Computed values

r²SCAN gives GaEr₃S₆ in Cmc2₁, no. 36 (at a temperature of 600 K) a Λ_median of heat-carrying phonons of 29 nm, a median heat-carrier speed of 2.4 km s⁻¹ and a median τ of heat-carrying phonons of 12 ps.
r2SCAN+rVV10 gives BiTlPo₂ in R-3m, no. 166 (at a temperature of 300 K) a Λ_median of heat-carrying phonons of 6.5 nm, a median heat-carrier speed of 1.3 km s⁻¹ and a median τ of heat-carrying phonons of 4.7 ps.
r²SCAN predicts that Ti₂Ca₂BaH₁₄ in I4/mmm, no. 139 (at a temperature of 300 K) has a Λ_median of heat-carrying phonons of 72 nm, a median heat-carrier speed of 2.9 km s⁻¹ and a median τ of heat-carrying phonons of 23 ps.
r2SCAN+rVV10 predicts that diphosphorus trisulfide in Pmn2₁, no. 31 (at a temperature of 300 K) has a Λ_median of heat-carrying phonons of 15 nm, a median heat-carrier speed of 2.5 km s⁻¹ and a median τ of heat-carrying phonons of 5.8 ps.
r2SCAN+U gives O3-sodium chromite in R-3m, no. 166 (at a temperature of 300 K) a Λ_median of heat-carrying phonons of 28 nm, a median heat-carrier speed of 4.1 km s⁻¹ and a median τ of heat-carrying phonons of 6.2 ps.
r²SCAN gives IrGaInO₆ in P-31c, no. 163 (at a temperature of 600 K) a Λ_median of heat-carrying phonons of 26 nm, a median heat-carrier speed of 2.8 km s⁻¹ and a median τ of heat-carrying phonons of 9.1 ps.
r²SCAN gives SrCaO2 in R-3m (at 300 K) a Λ_median of heat-carrying phonons of 32 nm, a median heat-carrier speed of 3.4 km s⁻¹ and a median τ of heat-carrying phonons of 8.3 ps.
r2SCAN+U predicts that Sr2PbO4-type manganese orthogermanate (at a temperature of 300 K) has a Λ_median of heat-carrying phonons of 21 nm, a median heat-carrier speed of 3.5 km s⁻¹ and a median τ of heat-carrying phonons of 5.2 ps.
r²SCAN gives C54 TiGe2 in Fddd (at 600 K) a Λ_median of heat-carrying phonons of 17 nm, a median heat-carrier speed of 3.1 km s⁻¹ and a median τ of heat-carrying phonons of 5.4 ps.
r2SCAN+rVV10 gives Cd2SnSiAs4 in I-42m (at 600 K) a Λ_median of heat-carrying phonons of 38 nm, a median heat-carrier speed of 1.9 km s⁻¹ and a median τ of heat-carrying phonons of 18 ps.
r²SCAN predicts that TaEuNaKO₅ in P4/nmm, no. 129 (at a temperature of 300 K) has a Λ_median of heat-carrying phonons of 35 nm, a median heat-carrier speed of 2.3 km s⁻¹ and a median τ of heat-carrying phonons of 13 ps.
r2SCAN+rVV10 predicts that Bi₂Ba₃ in P-3m1, no. 164 (at a temperature of 300 K) has a Λ_median of heat-carrying phonons of 19 nm, a median heat-carrier speed of 1.4 km s⁻¹ and a median τ of heat-carrying phonons of 11 ps.
r²SCAN predicts that Mg4SnSi in R-3m (at 300 K) has a Λ_median of heat-carrying phonons of 32 nm, a median heat-carrier speed of 2.8 km s⁻¹ and a median τ of heat-carrying phonons of 12 ps.
r²SCAN predicts that KBS₂O₈ in P4/ncc, no. 130 (at a temperature of 600 K) has a Λ_median of heat-carrying phonons of 3.1 nm, a median heat-carrier speed of 2.6 km s⁻¹ and a median τ of heat-carrying phonons of 1.2 ps.
r²SCAN predicts that SrCa₄P₃O₁₂F in P6₃, no. 173 (at a temperature of 300 K) has a Λ_median of heat-carrying phonons of 11 nm, a median heat-carrier speed of 3.2 km s⁻¹ and a median τ of heat-carrying phonons of 3.6 ps.
r2SCAN+rVV10 gives In₅AgTe₈ in P-42m, no. 111 (at a temperature of 300 K) a Λ_median of heat-carrying phonons of 32 nm, a median heat-carrier speed of 1.2 km s⁻¹ and a median τ of heat-carrying phonons of 24 ps.
r²SCAN predicts that GaMgN in P4/nmm, no. 129 (at a temperature of 600 K) has a Λ_median of heat-carrying phonons of 6.1 nm, a median heat-carrier speed of 3.2 km s⁻¹ and a median τ of heat-carrying phonons of 2.0 ps.
r2SCAN+rVV10 gives ordered GaSb₀.₅P₀.₅ in P-4m2, no. 115 (at a temperature of 600 K) a Λ_median of heat-carrying phonons of 110 nm, a median heat-carrier speed of 2.5 km s⁻¹ and a median τ of heat-carrying phonons of 42 ps.
r²SCAN predicts that PrV₂O₉I in Pbcm, no. 57 (at a temperature of 300 K) has a Λ_median of heat-carrying phonons of 7.8 nm, a median heat-carrier speed of 2.2 km s⁻¹ and a median τ of heat-carrying phonons of 3.7 ps.
r²SCAN gives IrAgTeO₆ in P-31c, no. 163 (at a temperature of 300 K) a Λ_median of heat-carrying phonons of 28 nm, a median heat-carrier speed of 2.3 km s⁻¹ and a median τ of heat-carrying phonons of 13 ps.
r²SCAN gives tetragonal red lead (at a temperature of 300 K) a Λ_median of heat-carrying phonons of 18 nm, a median heat-carrier speed of 1.7 km s⁻¹ and a median τ of heat-carrying phonons of 10 ps.
r2SCAN+rVV10 gives ordered Hg₀.₅Zn₀.₅Se in I-42d, no. 122 (at a temperature of 300 K) a Λ_median of heat-carrying phonons of 11 nm, a median heat-carrier speed of 1.6 km s⁻¹ and a median τ of heat-carrying phonons of 5.4 ps.
r²SCAN gives GaCoMnTa in F-43m, no. 216 (at a temperature of 600 K) a Λ_median of heat-carrying phonons of 25 nm, a median heat-carrier speed of 2.9 km s⁻¹ and a median τ of heat-carrying phonons of 7.1 ps.
r2SCAN+U predicts that MnGe₂O₆ in P4₂/mnm, no. 136 (at a temperature of 300 K) has a Λ_median of heat-carrying phonons of 91 nm, a median heat-carrier speed of 4.7 km s⁻¹ and a median τ of heat-carrying phonons of 16 ps.